DFT results

cubic Cu (Fm-3m), solute Ga on the (111) surface, Ga adatom bound to the {100}-microfaceted (A) step of unreconstructed (557), terrace width 12.4 Å, Ga spacing 7.6 Å along the step by DFT-PBEsol (remark: converged only to about 0.04 eV) => work-function shift Δφ with respect to the clean surface 0.02 eV